First-principles data

crystal	symmetry	case	functional	shortest He-Ir distance [Å]	distance of He from the nearest ideal Ir site (a vacated one) [Å]
Ir	Fm-3m	He trapped at a vacancy, He next to 12 Ir	r2SCAN	2.71	0.00